{"compound": "Ta4CSb2P", "space_group": "P-3m1, #164", "method": "HSE06", "E_form [eV/atom]": -0.4}
{"compound": "AuCu2Zn", "space_group": "I-4m2, #119", "method": "BLYP", "remark": "doubtful: it includes the strain energy of another functional's geometry", "E_form [eV/atom]": 0.0}
{"compound": "LaNiCuGa", "space_group": "R3m, #160", "method": "r2SCAN+rVV10", "E_form [eV/atom]": -0.4}
{"compound": "SiSbSe3", "space_group": "R-3, #148", "method": "SevenNet-0+D3(BJ) (machine-learned potential)", "E_form [eV/atom]": -0.4}
{"compound": "Cu2CoIrS4", "space_group": "Pm, #6", "method": "r2SCAN", "E_form [eV/atom]": -0.4}
{"compound": "CuAgHgSiTe4", "space_group": "I-4", "method": "PBEsol", "E_form [eV/atom]": -0.1}
{"compound": "ScCu4Al", "space_group": "F-43m", "method": "rev-vdW-DF2", "E_form [eV/atom]": -0.3}
{"compound": "BaCu2TiTe3Se", "space_group": "P1", "method": "r2SCAN", "E_form [eV/atom]": -0.9}
{"compound": "Mg2Zn3HgO6", "space_group": "C2", "method": "LDA", "E_form [eV/atom]": -1.7}
{"compound": "Ti2Co", "space_group": "I4/mcm, #140", "method": "LDA", "E_form [eV/atom]": -0.3}
{"compound": "LaPd2Sn2", "space_group": "C2/m, #12", "method": "r2SCAN", "E_form [eV/atom]": -0.8}
{"compound": "Mo2Al3", "space_group": "Fdd2", "method": "HSE06", "remark": "doubtful: it includes the strain energy of another functional's geometry", "E_form [eV/atom]": -0.1}
{"compound": "PdInSb", "space_group": "Fmmm, #69", "method": "SG4", "E_form [eV/atom]": -0.4}
{"compound": "Ga4CO4", "space_group": "Cmc21, #36", "method": "r2SCAN", "E_form [eV/atom]": -1.5}
{"compound": "Be2CdHgSe4", "space_group": "I-4, #82", "method": "WC", "E_form [eV/atom]": -0.6}
{"compound": "CrGeF6", "space_group": "R-3", "method": "r2SCAN", "E_form [eV/atom]": -2.7}